Calculated properties

Task: estimate the RPBE//rev-vdW-DF2 result for the reaction Mo((CH3)3CN)2(N(CH3)2)2* → Mo((CH3)3CN)(N(CH3)2)2* + (CH3)3CN* on Mo(321) precovered with 5.4 CH3 per nm² (1.67 nm² cell) (remark: the barrier may be far too high, as the path may not begin at the reactant's lowest pose; the layer rearranges into a higher form than its reference, and a lower one may exist; the search may have missed a lower arrangement of the layer; no saddle was found on the path).
Answer: apparent barrier along the proposed path, referenced to the gas-phase reactant 4.84 eV

Q: What does RPBE//rev-vdW-DF2 give for the reaction Rh(acac)(cod)* → Rh(cod)* + acac* on Rh(211) precovered with 5.6 Al per nm² (1.78 nm² cell, acac: acetylacetonate, cod: 1,5-cyclooctadiene) (remark: no saddle was found on the path)?
A: The apparent barrier along the proposed path, referenced to the gas-phase reactant is -0.39 eV.

Task: estimate the RPBE//rev-vdW-DF2 result for the reaction SiF2I2* → SiF2I* + I* on Si/Ti-terminated C54-TiSi2(131) (axes a < b < c) (remark: it probably has a faster way to split; no saddle, as the path falls straight to the products; a reactant or product has no intact minimum).
Answer: apparent barrier along the proposed path, referenced to the gas-phase reactant -0.87 eV

Q: What does rev-vdW-DF2 give for the reaction SiH3N(CH3)2* → SiH2N(CH3)2* + H* on Si-terminated tetragonal MoSi2(112) precovered with 19.4 Mo per nm² (1.24 nm² cell) (remark: this method missed its lab check on clean surfaces' barriers; the surface itself rearranges; the layer rearranges into a lower form than its reference; the barrier may be far too high, as the top wasn't joined to the reactant; no saddle, as the path falls straight to the products; further bonds break past the saddle)?
A: The apparent barrier along the proposed path, referenced to the gas-phase reactant is -3.31 eV.

Task: estimate the rev-vdW-DF2 result for the reaction AlH3(N(CH3)3)* → AlH2(N(CH3)3)* + H* on Al-terminated RuAl(100) precovered with 13.0 F per nm² (1.07 nm² cell) (remark: this method missed its lab check on clean surfaces' barriers; the surface itself rearranges; the layer rearranges into a higher form than its reference, and a lower one may exist; no saddle, as the path falls straight to the products; the top lies below the separated reactants or products).
Answer: apparent barrier along the proposed path, referenced to the gas-phase reactant -2.20 eV

Q: What does optB88-vdW//rev-vdW-DF2 give for the reaction NbBr5* → NbBr4* + Br* on Si-terminated NbSi2(10-12) precovered with 6.5 Br per nm² (1.53 nm² cell) (remark: the same calculation in rev-vdW-DF2 missed its lab check on clean surfaces' barriers; the surface itself rearranges; the barrier may be far too high, as the top wasn't joined to the reactant; any barrier to entering the layer is left out; no saddle, as the path falls straight to the products)?
A: The apparent barrier along the proposed path, referenced to the gas-phase reactant is -0.28 eV.

Task: estimate the r²SCAN+rVV10//rev-vdW-DF2 result for the elementary step IrCl3* → IrCl2* + Cl* on the Si-precovered (7.6 per nm²) Si-terminated IrSi(011) surface, axes b < a < c (1.57 nm² cell) (remark: the same calculation in rev-vdW-DF2 missed its lab check on clean surfaces' barriers; no saddle, as the path falls straight to the products).
Answer: apparent barrier along the proposed path, referenced to the gas-phase reactant -6.64 eV

Task: estimate the rev-vdW-DF2 result for the reaction Al(CH3CH(CH2)CH3)3* → Al(CH3CH(CH2)CH3)2* + CH3CH(CH2)CH3* on Al-terminated θ-CuAl2(001) precovered with 1.1 iPr-amd per nm² (1.83 nm² cell, iPr-amd: N,N'-diisopropylacetamidinate) (remark: this method missed its lab check on clean surfaces' barriers; the layer rearranges into a higher form than its reference, and a lower one may exist; the barrier may be far too high, as the top wasn't joined to the reactant; any barrier to entering the layer is left out; no saddle, as the path falls straight to the products).
Answer: apparent barrier along the proposed path, referenced to the gas-phase reactant -0.31 eV

Task: estimate the rev-vdW-DF2 result for the elementary step PtF6* → PtF5* + F* on the Si-precovered (15.8 per nm²) Si-terminated PtSi(011) surface, axes b < a < c (1.58 nm² cell) (remark: this method missed its lab check on clean surfaces' barriers; the surface itself rearranges; the layer rearranges into a lower form than its reference; the search may have missed a lower arrangement of the layer; no saddle, as the path falls straight to the products; a reactant or product has no intact minimum; further bonds break past the saddle).
Answer: apparent barrier along the proposed path, referenced to the gas-phase reactant -7.19 eV

Q: What does r²SCAN+rVV10//rev-vdW-DF2 give for the reaction Ti(CH3)Cl3* → Ti(CH3)Cl2* + Cl* on Al-terminated γ-TiAl(110) precovered with 6.6 C2H5 per nm² (1.37 nm² cell) (remark: the same calculation in rev-vdW-DF2 missed its lab check on clean surfaces' barriers; the barrier may be far too high, as the path may not begin at the reactant's lowest pose; the surface itself rearranges; the layer rearranges into a higher form than its reference, and a lower one may exist; may include a further rebuilding of the surface; the barrier may be far too high, as the top wasn't joined to the reactant; no saddle, as the path falls straight to the products; the slab's lower magnetic state isn't used)?
A: The apparent barrier along the proposed path, referenced to the gas-phase reactant is 1.05 eV.

Q: What does RPBE//rev-vdW-DF2 give for the decomposition of Al(CH3)2Cl* to Al(CH3)2* + Cl* over Al/Ni-terminated NiAl(110) in the presence of coadsorbed PF3 (3.2 nm⁻²) (0.94 nm² cell) (remark: no saddle was found on the path)?
A: The apparent barrier along the proposed path, referenced to the gas-phase reactant is 0.96 eV and the highest energy along the proposed pathway minus the clean-surface value, both relative to the gas phase is 0.91 eV.

Q: What does rev-vdW-DF2 give for the reaction Ti(N(CH3)2)2Cl2* → Ti(N(CH3)2)Cl2* + N(CH3)2* on Al-terminated Al3Ti(110) precovered with 17.1 Al per nm² (1.4 nm² cell) (remark: this method missed its lab check on clean surfaces' barriers; no saddle was found on the path)?
A: The apparent barrier along the proposed path, referenced to the gas-phase reactant is -0.62 eV and the highest energy along the proposed pathway minus the clean-surface value, both relative to the gas phase is 0.89 eV.